Calculated properties

compound  theory  remark  result
Mo diffusion along the Σ3 (112)[1-10] symmetric tilt grain boundary in fcc Rh  PBEsol  the same calculation in r2SCAN missed its lab check  activation energy including any defect formation (along [1-10]) 2.90 eV; activation energy including any defect formation (along [11-1]) 3.00 eV; activation energy in the easiest direction minus the bulk's -1.33 eV; activation energy in the easiest direction minus the bulk's, plus the segregation energy -1.40 eV
intergranular diffusion of P along the Σ9 (114)[1$\bar{1}$0] symmetric tilt boundary in bcc Mo  r2SCAN  this method missed its lab check  activation energy including any defect formation (along [1-10]) 1.57 eV; activation energy including any defect formation (along [22-1]) 3.42 eV; activation energy in the easiest direction minus the bulk's -2.47 eV; activation energy in the easiest direction minus the bulk's, plus the segregation energy -4.59 eV